First-principles data

Compound  Case  Functional  Remark  Result
gaseous [Mo(OMe)4]2  -  PBE0-D3(BJ)  a ground state's spin is unsure  shortest Mo-O distance (centre to ligand) 1.877 Å; longest Mo-O distance (centre to ligand) 2.190 Å; intrinsic atomic orbital charge on the central Mo 1.57 e; Bader charge on the central Mo 2.29 e; distance between the two central atoms 3.245 Å
gaseous MoO2(OH)  name: hydroxodioxomolybdenum  ωB97X-D3(BJ)  -  shortest Mo-O distance (center to ligand) 1.677 Å; longest Mo-O distance (center to ligand) 1.876 Å; smallest O-Mo-O angle 113 degrees; largest O-Mo-O angle 120 degrees
gaseous MoO2FCl⁺  doublet, cation of: chlorofluorodioxomolybdenum  ωB97X-D3(BJ)  -  shortest Mo-O distance (center to ligand) 1.638 Å; longest Mo-O distance (center to ligand) 1.794 Å; Mo-F distance 1.786 Å; Mo-Cl distance 2.161 Å; Cl-Mo-F angle 113 degrees; smallest Cl-Mo-O angle 109 degrees
gaseous MoO(OH)2⁻  doublet, anion of: dihydroxooxomolybdenum  ωB97X-D3(BJ)  -  shortest Mo-O distance (center to ligand) 1.690 Å; longest Mo-O distance (center to ligand) 1.961 Å; smallest O-Mo-O angle 118 degrees; largest O-Mo-O angle 121 degrees